Q: What does HSE06 give for orthorhombic CuFeCoSnGe [No. 51] (remark: doubtful)?
A: The energy of formation is 0.0 eV/atom.

Q: What does SCAN+rVV10 give for the (100) surface of K2NaI3 [Immm] (4.8 Å film)?
A: The computed smallest direct gap is 4.496 eV.

Task: estimate the r2SCAN+SOC result for hexagonal Mo$_2$CSi (11$\bar{2}$0) [No. 187] (5.9 Å film).
Answer: density of states within about 0.2 eV of the Fermi level 0.472 states/eV per atom

Task: estimate the GFN1-xTB (tight binding) result for the C$_{\mathrm{Si}}$ (q = 0) defect (site 4 of 5) in trigonal Ge$_2$Si$_5$C [No. 156] (32-atom cell).
Answer: density of states within about 0.4 eV of the Fermi level 0.189 states/eV per atom

Task: estimate the SOGGA result for Sb substituting for N (site 6 of 8) in YScN2 [Pmm2] (1 in 16).
Answer: substitution energy 7.5 eV

Task: estimate the HSE06 result for the Sc$_{\mathrm{Ru}}$ (q = 0) defect in rhombohedral Sc$_4$RuRh$_2$Sn [No. 166] (32-atom cell).
Answer: density of states within about 0.4 eV of the Fermi level 0.403 states/eV per atom

Q: What does r2SCAN give for the Ge$_{\mathrm{Zn}}$ defect in zinc-blende ZnO (1 in 16)?
A: The substitution energy is 2.1 eV.

Task: estimate the PET-OMAD-S (machine-learned potential) result for Ag2Ga2STe3 [C2].
Answer: bulk modulus 48 GPa

Task: estimate the r2SCAN result for the Ga$_{\mathrm{V}}$ defect in D022 VAl$_3$ (1 in 9).
Answer: substitution energy 2.9 eV

Q: What does HSE06 give for the (10-10) surface of Zn2Al3 [P-3m1] (9.7 Å film) (remark: doubtful: it includes the strain energy of another functional's geometry)?
A: The surface energy is 0.9 J/m2.

Task: estimate the PBEsol result for tetragonal Sr$_2$Sc$_2$Bi$_2$S [No. 139].
Answer: density of states within about 0.4 eV of the Fermi level 0.953 states/eV per atom

Task: estimate the LDA result for monoclinic MgGa$_5$ [No. 12] (remark: doubtful: it includes the strain energy of another functional's geometry).
Answer: energy of formation -0.1 eV/atom

Task: estimate the PBEsol result for orthorhombic TbSeO$_3$Cl (010) [No. 62] (7.0 Å film).
Answer: surface energy 0.4 J/m2

Q: What does r2SCAN give for tetragonal TiSnS$_4$ [No. 82]?
A: The lattice constant a is 5.632 Å and the lattice constant c is 10.16 Å.

Q: What does r2SCAN give for orthorhombic Fe$_3$Al$_2$B$_2$ [No. 65]?
A: The net moment is 0.3 μB/atom.

Task: estimate the MACE-MPA-0 (machine-learned potential) result for the V$_{\mathrm{Sr}}$ (q = 0) defect in hexagonal SrCo$_3$B$_2$ [No. 191] (36-atom cell, from the pure elements).
Answer: defect formation energy 0.5 eV

Q: What does EV93 give for tetragonal MgHfZrZn [No. 99]?
A: The density of states within about 0.2 eV of the Fermi level is 0.759 states/eV per atom and the mean Fermi velocity is 3.325 10⁵ m/s.

Task: estimate the r2SCAN+rVV10 result for the V$_{\mathrm{Al}}$ (q = 0) defect (site 3 of 3) in orthorhombic TiCo$_6$Al$_5$ [No. 65] (36-atom cell).
Answer: density of states within about 0.4 eV of the Fermi level 0.439 states/eV per atom

Task: estimate the r2SCAN+SOC result for the Pd$_{\mathrm{Ag}}$ defect (next to 10 Ag and 2 As) in tetragonal Ag$_8$As [No. 139] (1 in 24).
Answer: substitution energy -0.4 eV

Task: estimate the HSE06 result for Y substituting for Hf (10-fold site) in Hf2PtGa2 [C2/m] (1 in 12).
Answer: density of states within about 0.4 eV of the Fermi level 0.482 states/eV per atom

Q: What does LDA give for HfTiSi4 [Pmma]?
A: The density of states within about 0.4 eV of the Fermi level is 0.285 states/eV per atom.

Q: What does HSE06 give for ilmenite-type ZnGeO$_3$ (10$\bar{1}$1) [No. 148] (16.5 Å film)?
A: The ionization energy is 8.1 eV.

Task: estimate the LDA result for monoclinic IrSnSe (100) [No. 14] (11.8 Å film).
Answer: electron affinity 4.2 eV

Q: What does r2SCAN+D3(BJ) give for a neutral Pd-on-Ag antisite in ScPd2Ag [P4/mmm] (32-atom cell, from the pure elements)?
A: The defect formation energy is -1.3 eV.